Simulation summary

* Al3NiHf2 (11-23) (R-3m, no. 166): r2SCAN E_vac − E_F 4.10 eV
* LiAg14In (I4/mmm): r2SCAN enthalpy of formation -0.04 eV atom⁻¹
* Ba3Ga2N4 (Pnna): HSE06 calculated direct gap E_g^dir 2.74 eV, calculated band gap with SOC 2.62 eV
* Be2MgSe3 (100) (Cmc2_1, no. 36): r2SCAN semilocal ionization energy 6.48 eV, electron affinity (semilocal DFT) 2.47 eV
* MgLi4 (0001) (R-3m, no. 166): r2SCAN+rVV10 specific surface energy 0.56 J m⁻²
* SnCaAs2 (I-42d, no. 122): HSEsol calculated bandgap 1.34 eV
* InAgTeSe (11-1) (Cc, no. 9): r2SCAN+rVV10 specific surface energy 0.42 J m⁻²
* MnCeBa2O5 (Imma, no. 74): r2SCAN+U magnetic moment per atom 0.00 μB/atom
* InNi2Y2 (Cmmm, no. 65): r2SCAN magnetic moment per atom 0.00 μB/atom
* Sn8Ga7Pt8Ir (F-43m, no. 216): r2SCAN enthalpy of formation -0.47 eV atom⁻¹
* Ir4La3Ge4 (Immm, no. 71): r2SCAN+rVV10 bulk modulus 139 GPa
* α'-Sr2SiO4: r2SCAN magnetic moment per atom 0.00 μB/atom
* MnPaSi2 (001) (Pnma, no. 62): r2SCAN+rVV10 specific surface energy 2.02 J m⁻²
* ScMo2O6 (P42/mnm), no spin: r2SCAN enthalpy of formation -2.51 eV atom⁻¹
* BaTa6O16 (Amm2): HSE06 calculated bandgap 3.77 eV
* Ga2Au3Rb (310) (Pnma, no. 62): r2SCAN specific surface energy 0.62 J m⁻²
* TmIn3Al8P12 (P1): r2SCAN cell volume per atom 22.3 A^3/atom
* VAcO4 (I4_1/amd, no. 141): r2SCAN+U cell volume per atom 16.4 A^3/atom
* TiTm2O5 (Pnma, no. 62): HSE06 (remark: 4f levels left out) calculated direct gap E_g^dir 5.30 eV, calculated band gap with SOC 5.20 eV
* Ti5Sr4Si4O22 (C2/m, no. 12): r2SCAN+U bulk modulus 140 GPa
* Ga4HgSb4Te (R3m, no. 160): r2SCAN shear modulus G 29 GPa, Young's modulus (Y) 73 GPa
* Sc2Sn2O7 (Pmmn): r2SCAN+rVV10 calculated bandgap 1.92 eV
* RhHo3O6 (R-3, no. 148): r2SCAN bulk modulus 161 GPa
* Co15Ti2Y2 (R-3m, no. 166): r2SCAN enthalpy of formation -0.12 eV atom⁻¹
* Al4ZnS7 (210) (Pmn2_1, no. 31): r2SCAN+rVV10 (remark: perhaps lowered by a distortion) specific surface energy 0.48 J m⁻²
* OsW7S16 (Cm), (001) surface: r2SCAN+rVV10 specific surface energy 0.19 J m⁻²
* scheelite-type BaMoO4 (I41/a): r2SCAN+U shear modulus G 26 GPa, Young's modulus (Y) 68 GPa
* gamma-AgMgSb (100), sites: 1: RPA, on RPBE's structures hydrogen adsorption energy in the random phase approximation 0.14 eV
* In2O3 (Pnma, no. 62): HSE06 calculated direct gap E_g^dir 1.84 eV, calculated band gap with SOC 1.71 eV; vs experiment: In2O3 (Ia-3): band gap 2.7 eV, band gap 2.6 eV
* Zn2Si2SbAs3 (C2, no. 5): r2SCAN cell volume per atom 22.9 A^3/atom
* Cd2Au3Ag6 (P-1, no. 2): r2SCAN magnetic moment per atom 0.00 μB/atom
* MoSBr (F-43m, no. 216), neutral Mo vacancy, Mo-rich chemical potentials: r2SCAN defect formation enthalpy ΔH_f 2.01 eV